First-principles data

ordered Zr$_{0.5}$Ti$_{0.5}$H in Pmmm, orthorhombic, neutral Zr-site vacancy (V$_{\mathrm{Zr}}$), supercell of 32 atoms / PBEsol / mean outward NN displacement Δr around the defect -0.216 Å / displacement d$_{max}$ of the most displaced host atom 0.299 Å
schiavinatoite (BNbO$_{4}$) / HSE06@PBE / calculated VBM–CBM gap 4.69 eV
ordered PbSe$_{0.5}$Te$_{0.5}$(11-20) slab in R-3m, rhombohedral, 8.9 Å thin film / PBE / electron affinity χ 3.75 eV
Ga$_{3}$Al$_{3}$P$_{2}$As$_{4}$ in Cm, monoclinic / GFN1-xTB (tight binding) / Hill shear modulus 32.18 GPa / E$_{VRH}$ 82.69 GPa / VRH Poisson's ratio 0.285 / H$_{V}$ (empirical estimate) 4.859 GPa
In3GaTeSe3 in P3m1, Sb substituting for Te, 1 in 4 / rev-vdW-DF2 (remark: doubtful) / net magnetic moment of the simulation cell (spin only) 0.001 μ_B / maximum local spin moment 0.000 μ_B
NaScNCl in R3m, rhombohedral, neutral N-site vacancy (V$_{\mathrm{N}}$), supercell of 52 atoms / r2SCAN / net magnetic moment of the simulation cell (spin only) 1 μ_B / maximum local spin moment 0.096 μ_B
Sc$_{2}$AlN$_{3}$(10-10) slab in P-3m1, trigonal, 13.4 Å thin film / PBE / ionization energy 3.91 eV
ordered Sr$_{0.5}$Ca$_{0.5}$H$_{2}$(010) slab in Pmc2$_{1}$, orthorhombic, 20.8 Å thin film / SCAN (remark: doubtful: it includes the strain energy of another functional's geometry) / γ$_{surf}$ 0.72 J m-2